Simulation summary

bare GaN(10-10), surface Ga atom (bonded to 3 N, and to Cl of the adsorbate; 0.2 Å below the adsorbate-free surface's top heavy atom) beside intact adsorbed Cl2, coverage 1.01 per nm²; PBEsol ΔSCF on r2SCAN+rVV10 geometries (remark: its lab check passed, but had no case like this; at best metastable, as a reacted form is lower); Ga 2p3/2 core-level shift with respect to the substrate line 0.61 eV
clean Cu(100), surface Cu atom (bonded to 8 Cu, and to Si of the adsorbate; level with the adsorbate-free surface's top heavy atom; one of 2 alike) beside reacted Si2H6 (split into 2 × SiH3 (on Cu)), adsorbed at an areal density of 0.99/nm²; r2SCAN on r2SCAN+rVV10 geometries (remark: other products may be lower); ground-state partial charge on Cu from Bader analysis -0.03 e; final-state partial charge on Cu from Bader analysis, including the charge of the core hole 0.45 e
otherwise adsorbate-free Si(001)(2×1), band of the Si-H stretch of SiH bonded to two Ge and Si (one mode per cell) at the reacting site after the step SiH2* → SiH* + H* (bridging neighbouring atoms of two dimers in one row (Ge and Ge)), A_cell = 2.4 nm²; rev-vdW-DF2 (remark: not checked against measurements; the product may have lower forms); IR intensity per cell with the field normal to the surface 2.0 km/mol
AlN in P63mc, Cr on Al's site at the threading mixed (a+c) dislocation, Burgers vector 1/3⟨11-23⟩, line along [0001], glide plane (1-100), lowest core structure found, one defect per 10.0 Å of line; r²SCAN; distance between Cr and its closest neighboring atom at the core, charge 0 1.83 Å; net atomic charge of Cr at the dislocation core from Löwdin population analysis, charge state 0 1.20 e; Hirshfeld-projected atomic moment of chromium at the dislocation core for defect charge 0 2.63 μ_B; core-centre distance of the minimum-energy site, charge 0 4.1 Å; percentage excess in Voronoi volume, in the pristine core, at its preferred site in charge state 0 6.3 %
α-cristobalite SiO2(101) with 2.4 OSiMe3 and 2.4 OH per nm², band of the rock of CH3 bonded to Si (mixed with the motion of the slab's own bonds; the highest in wavenumber of 3 such; 4 modes per cell) at the reacting site before the step O-H* + HfCl4 → O-HfCl3* + HCl, 1.6 nm² cell; GGA-PBEsol (remark: not checked against measurements; one of several forms of this termination; less sure, as it couples to atoms that were held); IR intensity per cell with the field normal to the surface 51 km/mol
second transition state in the aqueous cleavage of the Ge-N bond of GeF3-NHGe(OH)3 (a cluster model of the oxidised surface of a nitride of Ge) by HF, 3 further explicit waters, etchant at 1 mol/L, associative path; at this point: H transfer; ωB97M-V/SMD//B3LYP-D4; WBI of the Ge–N bond to the leaving group 0.70; IAO charge on the central Ge atom 1.87 e; IAO atomic charge on the departing N atom -0.99 e
amorphous oxide with a metal composition of In:Ga:Zn = 1:3:2, Ga atom (bonded to 4 O; 3.28 Å from the defect) at an O vacancy (charge +2; the missing O was bonded to 2 Ga and 1 Zn; nearest metals Ga at 1.9 Å, Zn at 2.6 Å, Ga at 2.6 Å, Ga at 3.3 Å and Zn at 3.4 Å); r²SCAN (remark: not checked against measurements; a learned potential made the glass; without the cell's charged background, about 0.2 eV higher per unit of positive charge; with the core hole its sign may differ); initial-state Ga 1s core-level shift (CLS) from the mean Ga binding energy in the defect-free film 0.09 eV; ΔEB(Ga 1s, initial state) with respect to the same site in the defect-free cell 0.09 eV
F-covered Ru(10-10) at a coverage of 2.2 F atoms/nm², starting from the clean surface, reaction 1/2 F2(g) → F(surface), A = 0.92 nm² per surface cell; RPBE//r2SCAN+rVV10 (remark: r2SCAN+rVV10 missed its lab check; not fully relaxed; r2SCAN+rVV10's magnetism here may be an artefact); integral reaction energy at this coverage, averaged from zero coverage -3.08 eV; coverage-averaged reaction energy, 1.1 nm⁻² → this coverage -3.08 eV